gas-phase reaction SnH3(OMe) → SnH3 + OMe by a collision-limit estimate on ωB97M-V//PBE0-D3(BJ) (remark: not checked against measurements) → log10 of an upper bound on the high-pressure rate constant in s⁻¹ (200 °C) -16.8, log10 of an upper bound on the high-pressure rate constant in s⁻¹ (300 °C) -10.8, log10 of an upper bound on the high-pressure rate constant in s⁻¹ (400 °C) -6.6
vacuum-separated Hf$_{0.5}$Zr$_{0.5}$O$_{2}$ (100) slab containing 4 cation planes and constructed from the non-centrosymmetric orthorhombic structure (space group Pca2_1), c as the polar axis, Hf and Zr alternating plane by plane, 2 O removed from each face of the 26 Å² slab cell with 2 F added for each one by r2SCAN+rVV10 (remark: not checked against measurements) → mean bond length of F bound to 1 cation (at the polarization's negative face) 1.89 Å, mean Bader charge of F bound to 1 cation (at the polarization's negative face) -0.65 e, mean bond length of F bound to 2 cations (at the polarization's negative face) 2.10 Å, mean Bader charge of F bound to 2 cations (at the polarization's negative face) -0.74 e, mean bond length of O bound to 3 cations (at the polarization's negative face) 2.12 Å, mean Bader charge of O bound to 3 cations (at the polarization's negative face) -1.33 e